{"formula": "Mg3Be4Te7", "sg": "P3m1", "xc": "r2SCAN meta-GGA", "magnetic moment [μ_B/atom]": 0.0}
{"formula": "TlCu3S2", "sg": "P-3m1", "xc": "r²SCAN+rVV10", "magnetic moment [μ_B/atom]": 0.0}